Within r²SCAN+rVV10, NbZn2Ga (P4/mmm) is found to have an energy of formation of -0.33 eV per atom. Within r²SCANh, monoclinic ZnBe<sub>2</sub>Te<sub>3</sub> (Cc) is found to have an energy of formation of -0.53 eV per atom. hexagonal Ca<sub>10</sub>V<sub>6</sub>O<sub>25</sub> (P-6) was studied in r2SCAN, where its energy of formation equals -3.09 eV per atom. Within r²SCAN+rVV10, trigonal Ge<sub>5</sub>As<sub>2</sub>Te<sub>8</sub> (P-3m1) is found to have an energy of formation of -0.01 eV per atom. tetragonal Zr<sub>2</sub>ZnAs (P4/nmm) was studied in r2SCAN, where its energy of formation equals -0.39 eV per atom. tetragonal SrZnSbF (P4/nmm) was studied in r²SCAN+rVV10, where its energy of formation equals -2.00 eV per atom. monoclinic Ca<sub>5</sub>Au<sub>2</sub> (C2/c) was studied in r2SCAN, where its energy of formation equals -0.57 eV per atom. Within PBEsol, orthorhombic Y<sub>5</sub>Al<sub>2</sub>O<sub>2</sub> (Imma) is found to have an energy of formation of -1.47 eV per atom. Within r2SCAN, AcGaO3 (Pm-3m) is found to have an energy of formation of -2.96 eV per atom. hexagonal Te<sub>2</sub>Se (P6<sub>3</sub>mc) was studied in rev-vdW-DF2, where its energy of formation equals 0.02 eV per atom. Within r2SCAN, tetragonal ThPt<sub>2</sub>Ge<sub>2</sub> (P4/nmm) is found to have an energy of formation of -0.99 eV per atom. tetragonal La<sub>6</sub>Sn<sub>3</sub>N<sub>2</sub> (I4/mmm) was studied in HSE06, where its energy of formation equals -1.09 eV per atom. hexagonal LuCuGe (P-6m2) was studied in r2SCAN, where its energy of formation equals -0.65 eV per atom. monoclinic K<sub>3</sub>TiS<sub>3</sub> (C2/m) was studied in r²SCAN+rVV10, where its energy of formation equals -1.52 eV per atom. Within r2SCAN, hexagonal Ti<sub>3</sub>PtC<sub>2</sub> (P6<sub>3</sub>/mmc) is found to have an energy of formation of -0.96 eV per atom. tetragonal Mn<sub>3</sub>Pd<sub>5</sub> (P4/mmm) was studied in r2SCAN, where its energy of formation equals -0.46 eV per atom. Within r2SCAN, Ca2MnO4 (I4/mmm) is found to have an energy of formation of -2.81 eV per atom. Within r2SCAN, orthorhombic Y<sub>4</sub>Ni<sub>3</sub>Rh (Pmm2) is found to have an energy of formation of -0.49 eV per atom. Within r2SCAN, Li3ScBi2 (P-3m1) is found to have an energy of formation of -0.69 eV per atom. Within r2SCAN, TbRh3Be2 (No. 191) is found to have an energy of formation of -0.71 eV per atom. trigonal Ti<sub>2</sub>Re (P-3m1) was studied in r2SCAN, where its energy of formation equals -0.34 eV per atom. monoclinic Na<sub>4</sub>Ca<sub>2</sub>MgSi<sub>2</sub>N<sub>6</sub> (C2/m) was studied in r2SCAN, where its energy of formation equals -0.84 eV per atom. monoclinic Co<sub>3</sub>(P<sub>2</sub>O<sub>7</sub>)<sub>2</sub> (P2<sub>1</sub>/c) was studied in r²SCAN+U, where its energy of formation equals -2.03 eV per atom. rhombohedral Pt<sub>2</sub>Cu<sub>3</sub> (R-3m) was studied in r2SCAN, where its energy of formation equals -0.14 eV per atom. monoclinic LaYO<sub>2</sub>(O<sub>2</sub>) (Cm) was studied in r2SCAN, where its energy of formation equals -3.17 eV per atom. Y2SbTe (R-3m) was studied in r2SCAN, where its energy of formation equals -1.51 eV per atom. Within r2SCAN, Ag2ZnSnS4 (I-42m) is found to have an energy of formation of -0.48 eV per atom. Within PBEsol, tetragonal VPd<sub>6</sub>Al (P4/mmm) is found to have an energy of formation of -0.48 eV per atom. triclinic CaZrTi<sub>2</sub>O<sub>7</sub> (P-1) was studied in r2SCAN, where its energy of formation equals -3.51 eV per atom. When CaZrTi2O7 (zirconolite, C2/c) is measured, the formation enthalpy is -3713.8 kJ/mol (298.15 K, oxide melt solution calorimetry). Within r²SCAN+rVV10, tetragonal ZrTa<sub>2</sub>N (P4/nmm) is found to have an energy of formation of -0.98 eV per atom. orthorhombic Hf<sub>3</sub>GeN (Cmcm) was studied in r2SCAN, where its energy of formation equals -1.22 eV per atom. monoclinic ordered ZnGeAs<sub>0.5</sub>P<sub>1.5</sub> (C2) was studied in r²SCAN+rVV10, where its energy of formation equals -0.26 eV per atom.